Calculated properties

formula; space group; case; expt.; theory; result
MgAg2SiS4; I-4; neutral Mg vacancy, 32-atom cell; -; DFT (PBEsol); "mean outward shift of the defect site's first shell of neighbours -0.152 Å; largest shift of a host atom 0.213 Å"
NbC (110); F-43m; 6.8 Å thick; NbC (Fm-3m): mean surface energy = 2.35 J/m²; DFT-LDA; surface energy 2.39 J/m2
Si3CGe2 (11-20); P3m1; 5.4 Å thick; -; DFT (PBEsol); density of states within about 0.2 eV of the Fermi level 0.401 states/eV per atom
cinnabar HgTe; P3121; (10-10) surface, 10.4 Å film; -; PET-OMAD-S (machine-learned potential); surface energy 0.25 J/m2